Calculated properties

Within r2SCAN+rVV10 with PBEsol's Born charges and ε∞, rutile TiO2 with 1 Ti replaced by Be and 2 by Ta in a supercell of 8 formula units (lowest arrangement found, stress-free, space group Cm, the ideal rutile cell's axes a ≤ b, single domain at 0 K and fixed strain) (remark: this method missed its lab check; the rutile cell is partly reconstructed; the cell is polar, so this may be a frozen ferroelectric's response; undoped rutile TiO2 comes out much too soft) is found to have an orientationally averaged static dielectric constant of 70.1, an εa(0) of 56.9, a b-axis static dielectric constant of 98.8 and a static permittivity εc of 54.5. a (101) superlattice of rutile TiO2 and GeO2 (1 and 1 cation planes in turn, stress-free, space group P21/c, the ideal rutile cell's axes, single domain at 0 K and fixed strain) was studied in LDA (remark: the same calculation in r2SCAN+rVV10 missed its lab check; undoped rutile TiO2 comes out much too soft), where its orientationally averaged static dielectric constant equals 155, its static dielectric constant perpendicular to the layers equals 48.0, its εa(0) equals 196, its b-axis static dielectric constant equals 219 and its static permittivity εc equals 49.2. polar orthorhombic ZrO2 (space group 29) with cation-site Er at 6.25% and compensating O vacancies on 1.56% of the O sublattice ((001) film at -2% biaxial strain, one quasi-random Zr30Er2O63 cell) was studied in r2SCAN+rVV10 (remark: not checked against measurements), where its mean static k value at fixed strain equals 23.9, its static dielectric constant perpendicular to the film plane at constant strain equals 27.9, its ε∞ (mean) equals 4.99, its static dielectric constant along the long a axis at fixed strain equals 19.8, its ε22^S (static) equals 23.9 and its low-frequency dielectric constant along [001], the polar axis, at constant strain equals 27.9. Within LDA, polar orthorhombic (Pca21) Hf0.5Zr0.5O2 with Y on 6.25% of the cation sites, Ga on 6.25% of the cation sites and compensating vacancies on 3.12% of the O sites (stress-free, one quasi-random Hf14Zr14Y2Ga2O62 cell) is found to have a mean static k value at fixed strain of 26.1, a static dielectric constant along the long a axis at fixed strain of 19.8, an ε22^S (static) of 23.5 and a low-frequency dielectric constant along [001], the polar axis, at constant strain of 35.0. Zr-doped o-HfO2 (Pca2₁) at 50% of the cation sites, with the dopants layered in successive adjacent cation planes perpendicular to a (stress-free, Hf16Zr16O64 cell) was studied in PBEsol, where its mean static k value at fixed strain equals 24.2, its static dielectric constant along the long a axis at fixed strain equals 21.2, its ε22^S (static) equals 26.8 and its low-frequency dielectric constant along [001], the polar axis, at constant strain equals 24.7. P21/c-phase HfO2 with 12.5% of cation sites Y, 6.25% of cation sites Ti and 3.12% of O sites vacant to compensate charge (stress-free, one quasi-random Hf26Y4Ti2O62 cell) was studied in HSE06, where its mean static k value at fixed strain equals 19.1, its minimum principal static dielectric constant (clamped, constant strain) equals 14.8, its intermediate principal clamped static permittivity ε^S equals 18.4 and its highest principal static relative permittivity at constant strain equals 24.0. P21/c Hf0.5Zr0.5O2 with 3.12% of the cations replaced by Zn, charge-balanced by O vacancies at 1.56% site concentration (clamped to the polar phase's (001) plane at -2% biaxial strain, in its own lowest orientation, one quasi-random Zr16Hf15ZnO63 cell) was studied in r2SCAN+rVV10 (remark: not checked against measurements), where its mean static k value at fixed strain equals 17.5, its clamped out-of-plane static dielectric constant with the long axis normal to the film and the 2-fold axis in-plane equals 15.2, its ε∞ (mean) equals 4.73, its minimum principal static dielectric constant (clamped, constant strain) equals 14.9, its intermediate principal clamped static permittivity ε^S equals 18.4 and its highest principal static relative permittivity at constant strain equals 19.3. Within LDA, polar orthorhombic HfO2 (space group 29) with cation-site Sr at 3.12% and compensating O vacancies on 1.56% of the O sublattice ((111) film at -2% biaxial strain, one quasi-random Hf31SrO63 cell) (remark: not checked against measurements) is found to have a mean static k value at fixed strain of 20.4, a static dielectric constant perpendicular to the film plane at constant strain of 21.9, an ε∞ (mean) of 5.12, a static dielectric constant along the long a axis at fixed strain of 18.2, an ε22^S (static) of 21.5 and a low-frequency dielectric constant along [001], the polar axis, at constant strain of 21.4. Within r2SCAN, HfO2 in the tetragonal P42/nmc structure with Al replacing 12.5% of the cations, charge-balanced by vacancies on 3.12% of the O sites (clamped to the polar phase's (001) plane at -2% biaxial strain, in its own lowest orientation, one quasi-random Hf28Al4O62 cell) (remark: the same calculation in r2SCAN+rVV10 missed its lab check; the tetragonal cell is distorted, and is tetragonal only on average) is found to have a mean static k value at fixed strain of 24.3, a mechanically clamped static dielectric constant in the film's thickness direction, with the fourfold axis in that direction of 18.0, a minimum principal static dielectric constant (clamped, constant strain) of 17.7, an intermediate principal clamped static permittivity ε^S of 22.9 and a highest principal static relative permittivity at constant strain of 32.4. Within PBEsol, Y-substituted HfO2 in the monoclinic P21/c structure (12.5% of cation sites, filled layer by layer in adjacent planes normal to the polar phase's c axis) with charge-balancing vacancies on 3.12% of the O sublattice (stress-free, Hf28Y4O62 cell) is found to have a mean static k value at fixed strain of 20.3, a minimum principal static dielectric constant (clamped, constant strain) of 17.4, an intermediate principal clamped static permittivity ε^S of 19.4 and a highest principal static relative permittivity at constant strain of 24.1. Within LDA, Hf0.5Zr0.5O2:Si (Pca2₁, Si on 6.25% of cation sites) (stress-free, one quasi-random Hf15Zr15Si2O64 cell) is found to have a mean static k value at fixed strain of 25.1, a static dielectric constant along the long a axis at fixed strain of 19.1, an ε22^S (static) of 27.6 and a low-frequency dielectric constant along [001], the polar axis, at constant strain of 28.5. monoclinic HfO2 (P21/c) alloyed with Te at 6.25% of the metal sites (stress-free, one quasi-random Hf30Te2O64 cell) was studied in r2SCAN+rVV10, where its mean static k value at fixed strain equals 18.4, its minimum principal static dielectric constant (clamped, constant strain) equals 15.6, its intermediate principal clamped static permittivity ε^S equals 19.4 and its highest principal static relative permittivity at constant strain equals 20.1. Within LDA, N-substituted m-phase ZrO2 (P21/c) with an anion-site N fraction of 3.12% and a compensating O-vacancy fraction of 1.56% (clamped to the polar phase's (001) plane at 0% biaxial strain, in its own lowest orientation, Zr32O61N2 cell) (remark: not checked against measurements) is found to have a mean static k value at fixed strain of 19.4, a clamped out-of-plane static dielectric constant with the long axis normal to the film and the 2-fold axis in-plane of 16.5, an ε∞ (mean) of 5.41, a minimum principal static dielectric constant (clamped, constant strain) of 16.3, an intermediate principal clamped static permittivity ε^S of 20.6 and a highest principal static relative permittivity at constant strain of 21.2. monoclinic (P21/c) HfO2 with La on 12.5% of the cation sites and compensating vacancies on 3.12% of the O sites (clamped to the polar phase's (111) plane at +2% biaxial strain, in its own lowest orientation, one quasi-random Hf28La4O62 cell) was studied in PBEsol (remark: not checked against measurements), where its mean static k value at fixed strain equals 20.6, its out-of-plane static permittivity at fixed strain, long axis about 55° and twofold axis about 55° from the film normal, with the normal inside the obtuse monoclinic angle equals 20.9, its ε∞ (mean) equals 5.02, its minimum principal static dielectric constant (clamped, constant strain) equals 18.1, its intermediate principal clamped static permittivity ε^S equals 20.9 and its highest principal static relative permittivity at constant strain equals 22.8. ZrO2 in the tetragonal P42/nmc structure with Cd replacing 9.38% of the cations, charge-balanced by vacancies on 4.69% of the O sites (stress-free, one quasi-random Zr29Cd3O61 cell) was studied in r2SCAN (remark: the same calculation in r2SCAN+rVV10 missed its lab check; the tetragonal cell is distorted, and is tetragonal only on average), where its mean static k value at fixed strain equals 33.5, its minimum principal static dielectric constant (clamped, constant strain) equals 27.0, its intermediate principal clamped static permittivity ε^S equals 34.9 and its highest principal static relative permittivity at constant strain equals 38.6. ZrO2 in the tetragonal P42/nmc structure with Al replacing 6.25% of the cations, charge-balanced by vacancies on 1.56% of the O sites (clamped to the polar phase's (001) plane at -1% biaxial strain, in its own lowest orientation, one quasi-random Zr30Al2O63 cell) was studied in PBEsol (remark: the same calculation in r2SCAN+rVV10 missed its lab check), where its mean static k value at fixed strain equals 40.1, its strain-clamped static relative permittivity normal to the film, fourfold axis perpendicular to the film normal equals 51.4, its minimum principal static dielectric constant (clamped, constant strain) equals 20.3, its intermediate principal clamped static permittivity ε^S equals 48.6 and its highest principal static relative permittivity at constant strain equals 51.5. tetragonal ZrO2:Ge (P42/nmc, Ge at 9.38% of cations) (stress-free, one quasi-random Zr29Ge3O64 cell) was studied in r2SCAN (remark: the same calculation in r2SCAN+rVV10 missed its lab check; the cell is held, and may deform if free), where its mean static k value at fixed strain equals 44.1, its minimum principal static dielectric constant (clamped, constant strain) equals 18.6, its intermediate principal clamped static permittivity ε^S equals 50.5 and its highest principal static relative permittivity at constant strain equals 63.4. polar orthorhombic (Pca21) ZrO2 with Mg on 3.12% of the cation sites and compensating vacancies on 1.56% of the O sites ((111) film at +3% biaxial strain, one quasi-random Zr31MgO63 cell) was studied in r2SCAN+rVV10 (remark: not checked against measurements; the polar phase is strongly distorted), where its mean static k value at fixed strain equals 33.7, its static dielectric constant perpendicular to the film plane at constant strain equals 36.3, its ε∞ (mean) equals 4.96, its static dielectric constant along the long a axis at fixed strain equals 22.1, its ε22^S (static) equals 37.0 and its low-frequency dielectric constant along [001], the polar axis, at constant strain equals 41.9. Within r2SCAN+rVV10, polar orthorhombic HfO2 (space group 29) with cation-site Fe at 18.8% and compensating O vacancies on 4.69% of the O sublattice (stress-free, one quasi-random Hf26Fe6O61 cell) is found to have a mean static k value at fixed strain of 23.9, a static dielectric constant along the long a axis at fixed strain of 19.8, an ε22^S (static) of 24.4 and a low-frequency dielectric constant along [001], the polar axis, at constant strain of 27.5. Sr4Ti3O10 (Ruddlesden-Popper) ((001) film at +0.5% biaxial strain, space group Cmc21, the ideal Ruddlesden-Popper cell's axes a ≤ b, single domain at 0 K and fixed strain) was studied in PBEsol (remark: the same calculation in r2SCAN+rVV10 missed its lab check; functionals disagree on whether it's polar; the cell is polar, so this may be a frozen ferroelectric's response; its symmetry isn't settled), where its orientationally averaged static dielectric constant equals 530, its zero-frequency dielectric constant for E ⊥ film plane equals 37.6, its εa(0) equals 780, its b-axis static dielectric constant equals 780 and its static permittivity εc equals 37.6. Within LDA, TiO2 in the rutile structure with Si occupying 1 of the Ti sites in 8 formula units ((101) film clamped to the lattice of SnO2, space group P1, the ideal rutile cell's axes, single domain at 0 K and fixed strain) (remark: the same calculation in r2SCAN+rVV10 missed its lab check; the cell is polar, so this may be a frozen ferroelectric's response; undoped rutile TiO2 comes out much too soft) is found to have an orientationally averaged static dielectric constant of 79.2, a zero-frequency dielectric constant for E ⊥ film plane of 55.8, an εa(0) of 76.7, a b-axis static dielectric constant of 72.1 and a static permittivity εc of 88.8. Within r2SCAN+rVV10, polar orthorhombic Hf0.5Zr0.5O2 (space group 29) with cation-site Er at 6.25% and compensating O vacancies on 1.56% of the O sublattice ((111) film at 0% biaxial strain, one quasi-random Hf15Zr15Er2O63 cell) (remark: not checked against measurements) is found to have a mean static k value at fixed strain of 22.8, a static dielectric constant perpendicular to the film plane at constant strain of 22.5, an ε∞ (mean) of 4.83, a static dielectric constant along the long a axis at fixed strain of 19.8, an ε22^S (static) of 24.1 and a low-frequency dielectric constant along [001], the polar axis, at constant strain of 24.5. polar orthorhombic (Pca21) Hf0.5Zr0.5O2 with Ca on 6.25% of the cation sites and Nb on 12.5% of the cation sites (stress-free, one quasi-random Hf13Zr13Nb4Ca2O64 cell) was studied in PBEsol, where its mean static k value at fixed strain equals 26.8, its static dielectric constant along the long a axis at fixed strain equals 23.4, its ε22^S (static) equals 29.8 and its low-frequency dielectric constant along [001], the polar axis, at constant strain equals 27.3. ZrO2 in the monoclinic P21/c structure, Al content 6.25% of cation sites, oxygen-vacancy content 1.56% compensating and 1.56% uncompensated, per oxygen site (stress-free, one quasi-random Zr30Al2O62 cell) was studied in LDA (remark: not checked against measurements), where its mean static k value at fixed strain equals 19.0, its ε∞ (mean) equals 5.50, its minimum principal static dielectric constant (clamped, constant strain) equals 15.7, its intermediate principal clamped static permittivity ε^S equals 19.6 and its highest principal static relative permittivity at constant strain equals 21.7. Within HSE06, monoclinic (P21/c) Hf0.5Zr0.5O2 with S on 3.12% of the anion sites (stress-free, one quasi-random Hf16Zr16O62S2 cell) is found to have a mean static k value at fixed strain of 19.3, a minimum principal static dielectric constant (clamped, constant strain) of 16.2, an intermediate principal clamped static permittivity ε^S of 20.1 and a highest principal static relative permittivity at constant strain of 21.6. polar orthorhombic (Pca21) Hf0.5Zr0.5O2 with V on 6.25% of the cation sites and N on 3.12% of the anion sites (stress-free, one quasi-random Hf15Zr15V2O62N2 cell) was studied in r2SCAN, where its mean static k value at fixed strain equals 25.7, its static dielectric constant along the long a axis at fixed strain equals 21.6, its ε22^S (static) equals 27.6 and its low-frequency dielectric constant along [001], the polar axis, at constant strain equals 27.9. polar orthorhombic Hf0.5Zr0.5O2 (space group 29) with cation-site Y at 12.5% and compensating O vacancies on 3.12% of the O sublattice ((111) film at -2% biaxial strain, one quasi-random Hf14Zr14Y4O62 cell) was studied in PBEsol (remark: not checked against measurements), where its mean static k value at fixed strain equals 24.2, its static dielectric constant perpendicular to the film plane at constant strain equals 25.0, its ε∞ (mean) equals 5.15, its static dielectric constant along the long a axis at fixed strain equals 20.8, its ε22^S (static) equals 24.8 and its low-frequency dielectric constant along [001], the polar axis, at constant strain equals 26.9. Within r2SCAN+rVV10 with PBEsol's Born charges and ε∞, (Al, F) co-doped anatase TiO2 (2 Al_Ti + 2 F_O in 8 f.u.) (lowest arrangement found, stress-free, space group P2221, the ideal anatase cell's axes a ≤ b, single domain at 0 K and fixed strain) (remark: this method missed its lab check) is found to have an orientationally averaged static dielectric constant of 29.3, an εa(0) of 36.8, a b-axis static dielectric constant of 36.8 and a static permittivity εc of 14.3. polar orthorhombic (Pca21) HfO2 with Ce on 12.5% of the cation sites, with the dopants filling adjacent cation planes in turn, normal to the polar phase's c axis (stress-free, Hf28Ce4O64 cell) was studied in PBEsol, where its mean static k value at fixed strain equals 25.3, its static dielectric constant along the long a axis at fixed strain equals 22.5, its ε22^S (static) equals 26.9 and its low-frequency dielectric constant along [001], the polar axis, at constant strain equals 26.6. ZrO2:Ti (Pca2₁, Ti on 6.25% of cation sites) ((001) film at 0% biaxial strain, one quasi-random Zr30Ti2O64 cell) was studied in r2SCAN (remark: not checked against measurements), where its mean static k value at fixed strain equals 28.4, its static dielectric constant perpendicular to the film plane at constant strain equals 31.6, its ε∞ (mean) equals 5.13, its static dielectric constant along the long a axis at fixed strain equals 23.1, its ε22^S (static) equals 30.6 and its low-frequency dielectric constant along [001], the polar axis, at constant strain equals 31.6. Within r2SCAN, tetragonal HfO2:Si (P42/nmc, Si at 6.25% of cations) (clamped to the polar phase's (001) plane at +1% biaxial strain, in its own lowest orientation, one quasi-random Hf30Si2O64 cell) (remark: the same calculation in r2SCAN+rVV10 missed its lab check; the tetragonal cell is distorted, and is tetragonal only on average) is found to have a mean static k value at fixed strain of 23.2, a strain-clamped static relative permittivity normal to the film, fourfold axis perpendicular to the film normal of 26.0, a minimum principal static dielectric constant (clamped, constant strain) of 17.8, an intermediate principal clamped static permittivity ε^S of 24.2 and a highest principal static relative permittivity at constant strain of 27.6. P21/c ZrO2 with 6.25% of the cations replaced by Sc, charge-balanced by O vacancies at 1.56% site concentration (clamped to the polar phase's (001) plane at +3% biaxial strain, in its own lowest orientation, one quasi-random Zr30Sc2O63 cell) was studied in LDA (remark: not checked against measurements), where its mean static k value at fixed strain equals 19.4, its out-of-plane static dielectric constant at constant strain, long and twofold axes lying in the film plane equals 21.2, its ε∞ (mean) equals 5.22, its minimum principal static dielectric constant (clamped, constant strain) equals 16.8, its intermediate principal clamped static permittivity ε^S equals 20.2 and its highest principal static relative permittivity at constant strain equals 21.2.